Calculated properties

With DFT (PBEsol), we obtain for the band of the O-H stretch of hydrogen-bonded OH bonded to Si (one mode per cell) at the reacting site before the step O-HfCl3* + MeNH2 → O-HfCl2(NHMe)* + HCl (earlier: HfCl4 binds at O-H and loses Cl as HCl) on α-cristobalite SiO2(101) surface with 4.9 single silanol groups per nm² (1.6 nm² supercell) a mean length of the stretching bonds of 0.985 Å.